* crystalline AlOs on an a-HfO2 substrate, with 7 interfacial O atoms per nm²: r2SCAN with HSE06 band edges (remark: a learned potential made the glass; doubtful) hole Schottky barrier 3.624 eV